Calculated properties

The (010) surface of NiIrP6 (C2/m) was studied in DFT-r2SCAN, where its specific surface energy equals 1.05 J m-2.

Within r2SCAN+U, Ba$_{6}$Mn$_{5}$Cr$_{2}$O$_{42}$P$_{11}$ (P1, no. 1) is found to have a crystal density of 4.17 g/cm^3.

RuMoSi (Pnma, no. 62) was studied in DFT-r2SCAN, where its mean E$_{vac}$ for a set of vacancies equals 1.85 eV.

Within r2SCAN+U, Ti$_{16}$Fe$_{12}$Ca$_{3}$LiO$_{48}$ (Cm, no. 8) is found to have a crystal density of 4.64 g/cm^3 and a formation energy ΔE$_{cp}$ relative to the most competing phases of 38 meV/atom.

Within DFT-r2SCAN, Al$_{2}$Ga$_{2}$Rh$_{2}$Mn (R$\bar{3}$m, no. 166) is found to have a formation energy per atom of -0.68 eV per atom.

MoTaHfO$_{6}$ (P2$_{1}$/c, no. 14) was studied in r2SCAN+U+rVV10, where its crystal density equals 8.54 g/cm^3 and its formation energy ΔE$_{cp}$ relative to the most competing phases equals 37 meV/atom.

H at an interstitial site in Sc$_{4}$Sr$_{3}$O$_{9}$ (R3, no. 146) was studied in DFT-r2SCAN, where its binding energy of an extra hydrogen atom to the host lattice equals -1.71 eV, its partial atomic volume of a single added H atom equals 5.0 Å³ and its Δμ$_{tot}$ of the cell upon incorporation of a single H atom equals 1 μ_B.

FeHfSb (F$\bar{4}$3m, no. 216) was studied in DFT-r2SCAN, where its maximum on-site magnetic moment equals 1.52 μ_B, its saturation magnetic polarisation J$_{s}$ equals 0.20 T, its Fermi-level spin polarization magnitude equals 100 % and its energy gain of the FM state over the most stable alternative spin configuration equals 23 meV per magnetic atom.